DFT results

Formula  Space group  Theory  Result
Ru2VHf3  P4/mmm, #123  r²SCAN  plasma energy 2.82 eV; rms Fermi velocity ⟨v_F²⟩^(1/2) 4.94 ×10⁵ m/s; resistivity–mean free path product (ρλ) 33.0 ×10⁻¹⁶ Ω m²; smallest intraband plasma frequency 2.58 eV; maximum plasma frequency 2.93 eV; resistivity × MFP along the best axis 30.7 ×10⁻¹⁶ Ω m²
In12YCa3  P4/mmm, #123  r²SCAN  plasma energy 6.08 eV; rms Fermi velocity ⟨v_F²⟩^(1/2) 9.05 ×10⁵ m/s; resistivity–mean free path product (ρλ) 12.9 ×10⁻¹⁶ Ω m²; smallest intraband plasma frequency 5.83 eV; maximum plasma frequency 6.20 eV; resistivity × MFP along the best axis 12.3 ×10⁻¹⁶ Ω m²
BaAg4Ga2  Cmmm  r²SCAN  plasma energy 4.93 eV; rms Fermi velocity ⟨v_F²⟩^(1/2) 7.46 ×10⁵ m/s; resistivity–mean free path product (ρλ) 16.4 ×10⁻¹⁶ Ω m²; smallest intraband plasma frequency 4.63 eV; maximum plasma frequency 5.21 eV; resistivity × MFP along the best axis 16.0 ×10⁻¹⁶ Ω m²
Sc2YSe4  Cmcm, #63  r²SCAN  plasma energy 2.11 eV; rms Fermi velocity ⟨v_F²⟩^(1/2) 2.84 ×10⁵ m/s; resistivity–mean free path product (ρλ) 38.7 ×10⁻¹⁶ Ω m²; smallest intraband plasma frequency 1.40 eV; maximum plasma frequency 3.06 eV; resistivity × MFP along the best axis 20.9 ×10⁻¹⁶ Ω m²
ZnCu3Pt  C2/m, #12  r²SCAN  plasma energy 6.68 eV; rms Fermi velocity ⟨v_F²⟩^(1/2) 8.40 ×10⁵ m/s; resistivity–mean free path product (ρλ) 9.60 ×10⁻¹⁶ Ω m²; smallest intraband plasma frequency 6.28 eV; maximum plasma frequency 7.17 eV; resistivity × MFP along the best axis 8.62 ×10⁻¹⁶ Ω m²
ordered Sr0.25Ca0.75Ag  P4/mmm, #123  r²SCAN  plasma energy 5.55 eV; rms Fermi velocity ⟨v_F²⟩^(1/2) 6.43 ×10⁵ m/s; resistivity–mean free path product (ρλ) 11.3 ×10⁻¹⁶ Ω m²; smallest intraband plasma frequency 5.41 eV; maximum plasma frequency 5.61 eV; resistivity × MFP along the best axis 11.1 ×10⁻¹⁶ Ω m²
CuMnZr6  I4/mmm, #139  r²SCAN  plasma energy 3.60 eV; rms Fermi velocity ⟨v_F²⟩^(1/2) 3.59 ×10⁵ m/s; resistivity–mean free path product (ρλ) 14.3 ×10⁻¹⁶ Ω m²; smallest intraband plasma frequency 3.03 eV; maximum plasma frequency 3.86 eV; resistivity × MFP along the best axis 12.6 ×10⁻¹⁶ Ω m²
Zn4PdSc  F-43m, #216  r²SCAN  plasma energy 3.29 eV; rms Fermi velocity ⟨v_F²⟩^(1/2) 2.89 ×10⁵ m/s; resistivity–mean free path product (ρλ) 14.2 ×10⁻¹⁶ Ω m²; transport spin polarization P_t 6 %